With r2SCAN, we obtain for RbNa₂AgO₂ in I4/mmm a conduction-band effective mass of 0.69 m₀.

With MS0, we obtain for TaTi₃C₂Ge₂ in Pmm2 an average volume per atom of 14 Å³ per atom.

With PBEsol, we obtain for Sr₂CuF₆ in Cmce (uniaxial [100] strain of +1%, laterally clamped) a magnetic moment per atom of 0.1 Bohr magnetons per atom.

Calculations on BaRuPF in P4/nmm with PET-MAD-S 1.6 (machine-learned potential) yield a second-order elastic constant C44 of 36.67 GPa, a Poisson's ratio (Voigt–Reuss–Hill average) of 0.254, a polycrystalline longitudinal sound velocity of 4.593 km/s, an isotropic aggregate V_S of 2.638 km/s and a Debye temperature Θ_D from the average sound velocity of 323.7 K.